Computed values

Compound, Symmetry, Case, Functional, Result, expt.
wurtzite AlN, P63mc, -, GGA-PBE, lowest zone-centre optic mode frequency (negative when imaginary) 235.8 cm^-1; direction-averaged optical dielectric constant 4.562; long-wavelength refractive index n∞ averaged over polarisation directions 2.136; birefringence Δn (ne − no) 0.051, "electronic permittivity = 4.6, refractive index = 2.2 (wurtzite, 300 K)"
GaAlP2, "P-4m2, tetragonal", -2.4% biaxial strain in the (100) plane, GGA-PBEsol, lowest zone-centre optic mode frequency (negative when imaginary) 109.1 cm^-1, -